With r²SCAN on HSE06 geometries, we obtain for the complex formed by interstitial oxygen and an arsenic-on-silicon substitution in 4H-SiC (P6_3mc) (4H polytype, charge 0, spin 1/2, on the quasi-cubic site of Si, about C1 symmetry, nucleus: C with 4 Si at 1.88 to 1.90 Å, 3.6 Å from the atom with the most spin) (remark: this charge is never the stable one; probably depends on the cell's size; in a test radical the isotropic part was over 25% off the all-electron value) an isotropic HFCC for ¹³C of 30.4 MHz and an axial component b of the carbon-13 hyperfine tensor (A∥ = a + 2b) of 0.25 MHz.